A neutral vacant sulfur site (site 2 of 4) in Cd5ZnS4Te2 (#156) (36-atom supercell, referenced to the pure elements) was studied in HSE06 hybrid DFT, where its defect formation energy equals 3.01 eV. Mo substituting for Sn (3-fold site) in Sn3O4 (P21/c) (1 in 12) was studied in rVV10, where its substitutional energy equals 3.08 eV.